Calculated properties

- F5Mn2 (space group No. 12), transition: Néel: HSE06 fit to orders, Monte Carlo Néel temperature by the fit to orders in HSE06 163 K [expt.: F5Mn2 (phase not stated): Néel temperature = 54 K (magnetic measurements)]
- Cr2CsO6Os (space group No. 182), transition: Néel: HSE06 fit to orders, Monte Carlo Néel temperature by the fit to orders in HSE06 79 K
- BiO4Ru (space group No. 15), transition: Néel: HSE06 fit to orders, Monte Carlo Néel temperature by the fit to orders in HSE06 249 K
- rutile-type F2Pd: HSE06 fit to orders, Monte Carlo (remark: classical, and 424 K with the quantum factor) Néel temperature by the fit to orders in HSE06 212 K [expt.: Néel temperature = 217 K (rutile)]
- rhombohedral BiFeO3 (space group R3c), transition: Néel: HSE06 fit to orders, Monte Carlo Néel temperature by the fit to orders in HSE06 502 K [expt.: Néel temperature = 653 K (rhombohedrally distorted perovskite, approximate)]
- BeCuO2 (space group No. 131), transition: Néel: HSE06 fit to orders, Monte Carlo Néel temperature by the fit to orders in HSE06 29 K
- CuGaO5V (space group No. 62), transition: Néel: HSE06 fit to orders, Monte Carlo Néel temperature by the fit to orders in HSE06 11 K
- MnO5SiY (space group No. 15), transition: Néel: HSE06 fit to orders, Monte Carlo Néel temperature by the fit to orders in HSE06 8 K